Calculated properties

optPBE-vdW run on K2CdSiTe4 (space group Fmm2, No. 42), +0.75% biaxial strain in the (010) plane finished: calculated band gap = 0.72 eV
SevenNet-0 (machine-learned potential) run on intermetallic Ru3Ga (space group Pm-3m, No. 221) finished: lowest optical phonon at the zone centre (negative if imaginary) = -30.58 cm⁻¹